crystal; symmetry; system; functional; remark; specific surface energy [J/m^2]
SnLiBr₃(112̄0) surface; #161; 7.2 Å thin film; PET-OMAD-S (machine-learned potential); -; 0.15
ZnHgBe₂Te₄(112̄0) surface; #156; 4.2 Å thin film; HISS; doubtful: it includes the strain energy of another functional's geometry; 0.15
CoRuCaAs₂(100) surface; #119; 7.9 Å thin film; LDA; doubtful: it includes the strain energy of another functional's geometry; 1.54
La₂Mg₃Sr(110) surface; #123; 5.6 Å thin film; r2SCAN; -; 0.70
Zn3Se2Te; P63mc; (10-10) surface, 3.5 Å film; PBEsol; -; 0.28
alpha-cristobalite germanium dioxide(101) surface; #92; 4.1 Å thin film; HISS; doubtful: it includes the strain energy of another functional's geometry; 0.44
Ti5WCo4; P4/mmm; (101) surface, 11.8 Å film; r²SCAN+rVV10; -; 3.12
MgAg2GeSe4; I-4; (100) surface, 14.8 Å film; HSE06; doubtful: it includes the strain energy of another functional's geometry; 0.49
NiNbSi(001) surface; #62; 14.0 Å thin film; r2SCAN; -; 2.88
GaRu₂V₂(110) surface; #63; 8.9 Å thin film; r2SCAN; -; 2.86
ordered Cd₀.₈Hg₀.₂Te(100) surface; #119; 4.6 Å thin film; PBEsol; -; 0.22
TaCs₂Br₆(110) surface; #225; 7.5 Å thin film; SOGGA; doubtful: it includes the strain energy of another functional's geometry; 0.10
NiCoSrP₂(100) surface; #119; 3.8 Å thin film; MACE-MPA-0 (machine-learned potential); -; 1.02
MgYPt4Al2; R-3m; (11-20) surface, 10.7 Å film; r2SCAN; -; 1.47
MgBaS₂(001) surface; #62; 6.9 Å thin film; PBEsol; -; 0.57
Fe₃Ta₂La(110) surface; #123; 6.4 Å thin film; r²SCAN+rVV10; doubtful: the reference from which the result counts may be unsound; 1.79
TbCsS₂(112̄0) surface; #166; 8.1 Å thin film; SevenNet-l3i5 (machine-learned potential); -; 0.44
AuZr₈(101) surface; #139; 11.6 Å thin film; PET-MAD-S 1.6 (machine-learned potential); -; 1.77
CrB; Cmcm; (100) surface, 5.8 Å film; PBEsol; -; 4.58
Cu₂Ti₃(110) surface; #139; 8.7 Å thin film; EAM (force field); -; 1.47
PbCdSnS3; P3m1; (11-20) surface, 4.0 Å film; PBEsol; -; 0.20
Sc₂YN₃(100) surface; #11; 16.9 Å thin film; HSE06; -; 3.06
In₂ZnAg₄(100) surface; #12; 5.8 Å thin film; MACE-MPA-0 (machine-learned potential); -; 0.54
InCuMgTe₃(010) surface; #8; 4.4 Å thin film; LDA; doubtful: it includes the strain energy of another functional's geometry; 0.37
Au₅Ta(110) surface; #12; 11.1 Å thin film; optPBE-vdW; doubtful: it includes the strain energy of another functional's geometry; 1.22
SnIrLa(101̄0) surface; #189; 19.3 Å thin film; SG4; doubtful: it includes the strain energy of another functional's geometry; 1.31
Ga₃Ni₂RhZr₃(101̄0) surface; #189; 17.9 Å thin film; vdW-DF2; doubtful: it includes the strain energy of another functional's geometry; 1.58
InZnPd₂(110) surface; #225; 11.1 Å thin film; r2SCAN; -; 1.08
inverse Heusler AlCoFe₂(110) surface; -; 6.0 Å thin film; r2SCAN; -; 2.22
Sc3InN4; Pmmn; (010) surface, 11.3 Å film; LDA; doubtful: it includes the strain energy of another functional's geometry; 1.44
Al₃Au₄(110) surface; #139; 4.9 Å thin film; HSE06; doubtful: it includes the strain energy of another functional's geometry; 0.66
PtMo(101) surface; #123; 6.8 Å thin film; HSE06; doubtful: it includes the strain energy of another functional's geometry; 2.57